DFT results

| crystal | case | functional | remark | result |
|---|---|---|---|---|
| amorphous oxide of In and Zn in the atomic ratio 2:1 | O atom (bonded to 3 In and 1 Zn; 2.61 Å from the defect) at interstitial H (charge -1; as H on metal; nearest metals In at 1.9 Å, In at 1.9 Å, In at 2.5 Å, In at 3.1 Å and In at 3.4 Å) | HSE06 on r2SCAN geometries | such values missed their lab check; a learned potential made the glass; the structure isn't a minimum in HSE06; usually not the lowest form at this charge; includes a lasting rearrangement of the glass | ¹⁷O quadrupolar coupling constant C_Q 3.51 MHz |
| amorphous Ga-Zn oxide (Ga:Zn = 1:5) | O atom (bonded to 1 Ga and 3 Zn; 3.21 Å from the defect) at an O vacancy with one H 2.6 Å away (charge -1; as H on metal; the missing O was bonded to 1 Ga and 2 Zn; the metals nearest to the vacant site are Zn at 1.4 Å, Zn at 1.5 Å, Zn at 1.8 Å, Ga at 2.5 Å and Zn at 2.9 Å) | LAK on r2SCAN geometries | such values missed their lab check; a learned potential made the glass; it may ionize in a larger cell; metals trap two of the electrons, and in HSE06 such forms are almost never as stable as charge +1 | ¹⁷O quadrupolar coupling constant C_Q -3.96 MHz |
| In-Ga-Zn oxide (amorphous, 2:1:3 metal atomic ratio) | O atom (bonded to 2 In and 1 Zn; 3.69 Å from the defect) at interstitial H (charge -1; as a hydroxyl; nearest metals Ga at 2.3 Å, Zn at 2.6 Å, Ga at 2.6 Å, In at 2.8 Å and In at 2.8 Å) | r2SCAN | such values missed their lab check; a learned potential made the glass; metals trap two of the electrons, and in HSE06 such forms are almost never as stable as charge +1; includes a lasting rearrangement of the glass | ¹⁷O quadrupolar coupling constant C_Q 4.30 MHz; EFG asymmetry parameter η 0.45 |
| amorphous InGaZnO4 cooled from the melt at 3 K/ps | O atom (bonded to 2 Ga and 1 Zn; 3.37 Å from the defect) at interstitial H (charge -1; as a hydroxyl; nearest metals Ga at 2.3 Å, Zn at 2.4 Å, Zn at 2.5 Å, Zn at 2.6 Å and In at 2.6 Å) | HSE06 on r2SCAN geometries | such values missed their lab check; a learned potential made the glass; it may ionize in a larger cell; metals trap two of the electrons, and in HSE06 such forms are almost never as stable as charge +1 | ¹⁷O quadrupolar coupling constant C_Q 4.86 MHz |
| amorphous oxide of In and Ga in the atomic ratio 1:2 | O atom (of a hydroxyl; neighbours Ga at 1.98 Å (which has 5 O), In at 2.16 Å (6 O), In at 2.51 Å (7 O); H at 1.002 Å; 1.0 Å from the defect) at interstitial H (charge +1; as a hydroxyl; nearest metals Ga at 2.3 Å, Ga at 2.4 Å, In at 2.5 Å, Ga at 3.0 Å and In at 3.0 Å) | r2SCAN | such values missed their lab check; a learned potential made the glass; the sign means little, as η is near 1 | ¹⁷O quadrupolar coupling constant C_Q 4.25 MHz; EFG asymmetry parameter η 0.89 |
| amorphous In-Ga-Zn oxide (In:Ga:Zn = 3:1:2) | O atom (bonded to 2 In and 2 Zn; 3.04 Å from the defect) at an O vacancy holding one H (charge -1; as H on metal; the missing O was bonded to 1 In, 1 Ga and 2 Zn; nearest metals Ga at 2.0 Å, Zn at 2.1 Å, Zn at 2.1 Å, In at 2.5 Å and Ga at 3.3 Å) | LAK on r2SCAN geometries | such values missed their lab check; a learned potential made the glass; it may ionize in a larger cell; metals trap two of the electrons, and in HSE06 such forms are almost never as stable as charge +1 | ¹⁷O quadrupolar coupling constant C_Q -1.58 MHz |
| In-Ga-Zn oxide (amorphous, 1:2:1 metal atomic ratio) | O atom (bonded to 2 In and 1 Zn; 3.11 Å from the defect) at an O vacancy (charge 0; the missing O was bonded to 2 In, 1 Ga and 1 Zn; nearest metals Zn at 1.7 Å, In at 2.1 Å, In at 2.1 Å, Ga at 2.5 Å and In at 3.3 Å) | r2SCAN | such values missed their lab check; a learned potential made the glass | ¹⁷O quadrupolar coupling constant C_Q 4.48 MHz; EFG asymmetry parameter η 0.16 |
| amorphous oxide of In and Ga in the atomic ratio 2:1 | O atom (bonded to 3 In and 1 Ga; 2.79 Å from the defect) at an O vacancy (charge +2; the missing O was bonded to 4 In; nearest metals In at 2.3 Å, In at 2.3 Å, In at 2.5 Å, In at 2.7 Å and Ga at 3.8 Å) | HSE06 on r2SCAN geometries | such values missed their lab check; a learned potential made the glass | ¹⁷O quadrupolar coupling constant C_Q -3.36 MHz |
| In-Ga-Zn oxide (amorphous, 5:1:3 metal atomic ratio) | O atom (of a hydroxyl; neighbours Zn at 2.09 Å (which has 5 O), In at 2.13 Å (5 O), In at 2.49 Å (5 O); H at 1.002 Å; 1.0 Å from the defect) at interstitial H (charge -1; as a hydroxyl; nearest metals Zn at 2.3 Å, Zn at 2.4 Å, In at 2.5 Å, Zn at 2.7 Å and Ga at 2.8 Å) | LAK on r2SCAN geometries | such values missed their lab check; a learned potential made the glass; the structure isn't a minimum in HSE06; it may ionize in a larger cell; metals trap two of the electrons, and in HSE06 such forms are almost never as stable as charge +1; includes a lasting rearrangement of the glass; the sign means little, as η is near 1 | ¹⁷O quadrupolar coupling constant C_Q -4.13 MHz; EFG asymmetry parameter η 0.90 |
| In-Ga-Zn oxide (amorphous, 5:1:6 metal atomic ratio) | O atom (bonded to 3 In and 1 Zn; 3.93 Å from the defect) at interstitial H (charge -1; as a hydroxyl; nearest metals Zn at 2.4 Å, Zn at 2.4 Å, In at 2.6 Å, In at 2.7 Å and Ga at 3.1 Å) | r2SCAN | such values missed their lab check; a learned potential made the glass; it may ionize in a larger cell; metals trap two of the electrons, and in HSE06 such forms are almost never as stable as charge +1 | ¹⁷O quadrupolar coupling constant C_Q -1.87 MHz; EFG asymmetry parameter η 0.89 |
| amorphous oxide of In and Ga in the atomic ratio 3:1 | O atom (bonded to 3 In; 3.05 Å from the defect) at interstitial H (charge +1; as a hydroxyl; nearest metals Ga at 2.4 Å, In at 2.6 Å, In at 2.7 Å, In at 3.4 Å and In at 3.6 Å) | LAK on r2SCAN geometries | such values missed their lab check; a learned potential made the glass | ¹⁷O quadrupolar coupling constant C_Q 4.13 MHz |
| amorphous In-Ga-Zn oxide (In:Ga:Zn = 1:4:1) | O atom (bonded to 3 Ga; 2.77 Å from the defect) at an O vacancy (charge 0; the missing O was bonded to 1 In and 3 Ga; nearest metals Ga at 1.5 Å, Ga at 2.0 Å, Ga at 2.4 Å, In at 2.5 Å and Ga at 3.2 Å) | LAK on r2SCAN geometries | such values missed their lab check; a learned potential made the glass | ¹⁷O quadrupolar coupling constant C_Q 4.90 MHz |
| amorphous oxide of In and Zn in the atomic ratio 5:1 | O atom (bonded to 4 In; 3.97 Å from the defect) at interstitial H (charge -1; as H on metal; nearest metals In at 1.8 Å, In at 1.9 Å, Zn at 2.2 Å, Zn at 3.5 Å and In at 3.5 Å) | HSE06 on r2SCAN geometries | such values missed their lab check; a learned potential made the glass; usually not the lowest form at this charge | ¹⁷O quadrupolar coupling constant C_Q -2.69 MHz |
| amorphous Ga-Zn oxide (Ga:Zn = 5:1) | O atom (neighbours Ga at 1.87 Å (which has 4 O), Ga at 1.88 Å (4 O), Ga at 1.91 Å (3 O); 2.73 Å from the defect) at interstitial H (charge -1; as H on metal; nearest metals Ga at 1.6 Å, Zn at 2.2 Å, Zn at 2.8 Å, Ga at 2.9 Å and Ga at 3.0 Å) | r2SCAN | such values missed their lab check; a learned potential made the glass; usually not the lowest form at this charge | ¹⁷O quadrupolar coupling constant C_Q 6.09 MHz; EFG asymmetry parameter η 0.34 |
| In-Ga-Zn oxide (amorphous, 3:1:1 metal atomic ratio) | O atom (bonded to 2 In and 1 Zn; 3.02 Å from the defect) at an O vacancy with one H 3.9 Å away (charge -1; as H on metal; the missing O was bonded to 2 In and 1 Zn; the metals nearest to the vacant site are Ga at 1.1 Å, Zn at 1.8 Å, Zn at 2.0 Å, In at 3.3 Å and Zn at 3.4 Å) | HSE06 on r2SCAN geometries | such values missed their lab check; a learned potential made the glass; it may ionize in a larger cell; metals trap two of the electrons, and in HSE06 such forms are almost never as stable as charge +1; the sign means little, as η is near 1 | ¹⁷O quadrupolar coupling constant C_Q 4.99 MHz |
| amorphous In-Ga oxide (In:Ga = 1:5) | O atom (bonded to 1 In and 2 Ga at 1.84 to 2.15 Å), defect-free, quenched sample 6 | HSE06 on r2SCAN geometries | such values missed their lab check; a learned potential made the glass | ¹⁷O quadrupolar coupling constant C_Q 5.93 MHz |
| In-Ga-Zn oxide (amorphous, 1:3:6 metal atomic ratio) | O atom (bonded to 1 In, 1 Ga and 1 Zn; 2.47 Å from the defect) at interstitial H (charge -1; as H on metal; nearest metals Zn at 1.6 Å, In at 2.2 Å, Zn at 2.6 Å, Ga at 2.7 Å and Ga at 3.1 Å) | HSE06 on r2SCAN geometries | such values missed their lab check; a learned potential made the glass; usually not the lowest form at this charge; includes a lasting rearrangement of the glass | ¹⁷O quadrupolar coupling constant C_Q 3.99 MHz |
| amorphous In-Zn oxide (In:Zn = 1:2) | O atom (bonded to 4 Zn; 3.27 Å from the defect) at interstitial H (charge -1; as a hydroxyl; nearest metals Zn at 2.4 Å, In at 2.5 Å, Zn at 2.6 Å, In at 2.7 Å and Zn at 2.7 Å) | HSE06 on r2SCAN geometries | such values missed their lab check; a learned potential made the glass; it may ionize in a larger cell; metals trap two of the electrons, and in HSE06 such forms are almost never as stable as charge +1; the sign means little, as η is near 1 | ¹⁷O quadrupolar coupling constant C_Q -2.48 MHz |
| amorphous In-Ga oxide (In:Ga = 1:1) | O atom (bonded to 3 In and 1 Ga; 3.07 Å from the defect) at an O vacancy (charge +2; the missing O was bonded to 3 In and 1 Ga; nearest metals In at 2.0 Å, In at 2.1 Å, Ga at 2.3 Å, In at 2.5 Å and Ga at 3.3 Å) | HSE06 on r2SCAN geometries | such values missed their lab check; a learned potential made the glass | ¹⁷O quadrupolar coupling constant C_Q -2.74 MHz |
| amorphous-phase Ga2O3 | O atom (bonded to 3 Ga; 2.96 Å from the defect) at an O vacancy holding two H (charge +2; as one H on metal and a hydroxyl; the missing O was bonded to 3 Ga; nearest metals Ga at 1.8 Å, Ga at 1.9 Å, Ga at 2.3 Å, Ga at 3.0 Å and Ga at 3.7 Å) | HSE06 on r2SCAN geometries | such values missed their lab check; a learned potential made the glass | ¹⁷O quadrupolar coupling constant C_Q 6.53 MHz |
| amorphous Ga-Zn oxide (Ga:Zn = 1:1) | O atom (bonded to 2 Ga and 2 Zn; to 1 Ga and 2 Zn without the defect; 3.14 Å from the defect) at an O vacancy (charge +2; the missing O was bonded to 2 Ga and 1 Zn; nearest metals Zn at 1.8 Å, Ga at 2.0 Å, Ga at 2.4 Å, Ga at 3.0 Å and Zn at 3.2 Å) | LAK on r2SCAN geometries | such values missed their lab check; a learned potential made the glass | ¹⁷O quadrupolar coupling constant C_Q 2.35 MHz |
| In-Ga-Zn oxide (amorphous, 1:1:4 metal atomic ratio) | O atom (bonded to 1 In, 1 Ga and 2 Zn; to 1 In, 1 Ga and 1 Zn without the defect; 2.76 Å from the defect) at an O vacancy holding two H (charge 0; as two H on metals; the missing O was bonded to 1 In, 1 Ga and 2 Zn; nearest metals Ga at 1.8 Å, Zn at 2.1 Å, In at 2.4 Å, Zn at 2.6 Å and Ga at 3.3 Å) | LAK on r2SCAN geometries | such values missed their lab check; a learned potential made the glass; the sign means little, as η is near 1 | ¹⁷O quadrupolar coupling constant C_Q -3.38 MHz |
| amorphous In-Ga-Zn oxide (In:Ga:Zn = 2:3:1) | O atom (bonded to 1 In, 1 Ga and 1 Zn at 1.89 to 2.09 Å), defect-free, quenched sample 7 | r2SCAN | such values missed their lab check; a learned potential made the glass | ¹⁷O quadrupolar coupling constant C_Q -3.96 MHz; EFG asymmetry parameter η 0.73 |
| amorphous In-Ga-Zn oxide (In:Ga:Zn = 1:3:2) | O atom (bonded to 1 In and 3 Zn; 2.86 Å from the defect) at an O vacancy holding one H (charge +1; as H on metal; the missing O was bonded to 1 Ga and 3 Zn; nearest metals Zn at 1.9 Å, Zn at 1.9 Å, Ga at 2.4 Å, Zn at 3.0 Å and Ga at 3.4 Å) | r2SCAN | such values missed their lab check; a learned potential made the glass | ¹⁷O quadrupolar coupling constant C_Q 3.02 MHz; EFG asymmetry parameter η 0.63 |